DFT results

## tin lead cadmium sulfide SnPb2Cd2S5 (Cm, #8)
PBEsol results
remark: doubtful: the cell and its end members may not have kept one structure
energy of mixing from Pb3Cd2S5 and Sn3Cd2S5 in the C2/m structure: 0.178 meV/atom

## tin lead cadmium sulfide Sn2PbCd2S5 (C2/m, #12)
PBEsol results
remark: doubtful: the cell and its end members may not have kept one structure
energy of mixing from Pb3Cd2S5 and Sn3Cd2S5 in the C2/m structure: 0.227 meV/atom